According to r2SCAN+rVV10, perovskite BaZrO₃ with 2 substitutional Na_Ba and 1 V_O in 8 formula units (lowest-total-energy arrangement found, relaxed lattice and positions, Pmm2, c ≥ b ≥ a in pseudocubic axes) (remark: not checked against measurements) has a lattice constant a of 4.161 Å, a lattice constant b of 4.163 Å, a lattice constant c of 4.200 Å, a volume per formula unit of 72.77 Å³ and a mean bond angle at the anions that join octahedra of 171.8 degrees.

At the dielectric-dependent range-separated hybrid r2SCAN level, Y on Mo's site beside an adatom of H in free-standing monolayer 2H-MoS2 (remark: an unsure charge correction; such values missed their lab check) shows a transition level above valence band (-1/-2) of 2.33 eV, a transition level below conduction band (-1/-2) of 0.42 eV and a transition level relative to the vacuum level (-1/-2) of -4.33 eV.